Task: estimate the r²SCAN-L result for AgCo [R-3m, No. 166].
Answer: net magnetic moment 0.9 μB/atom

Task: estimate the LDA result for rutile O2V.
Answer: net magnetic moment 0.3 μB/atom

Q: What does HSE06 give for MnAs2O6 [P-31m]?
A: The net magnetic moment is 0.6 μB/atom.

Q: What does HSE06 give for Ni5Pt7 [Pmm2, No. 25] (-1% biaxial strain in the (010) plane)?
A: The net magnetic moment is 0.6 μB/atom.